Simulation summary

When LuZrCN [No. 123] is calculated with DFT-r2SCAN, the shear modulus is 167 GPa and the Young's modulus is 394 GPa. When BaAl2O(BO3)2 [No. 5] (no spin) is calculated with DFT-r2SCAN, the shear modulus is 18 GPa and the Young's modulus is 47 GPa. When Mg4Au5Sn4 [No. 215] is calculated with DFT-PBE, the shear modulus is 23 GPa and the Young's modulus is 62 GPa. When CrNiB [No. 62] is calculated with DFT-r2SCAN, the shear modulus is 150 GPa and the Young's modulus is 363 GPa. When Hf3CoCu2Al3 [P-62m] is calculated with DFT-r2SCAN, the shear modulus is 79 GPa and the Young's modulus is 201 GPa. We ran r²SCAN+rVV10 on rhombohedral CsPbF3 and found that its shear modulus is 7 GPa and its Young's modulus is 20 GPa. We ran r²SCAN+rVV10 on TlAgCdSe2 [No. 119] and found that its shear modulus is 11.9 GPa and its Young's modulus is 32.3 GPa. When Ni2Ga [No. 62] (no spin) is calculated with DFT-PBE, the shear modulus is 52 GPa and the Young's modulus is 142 GPa.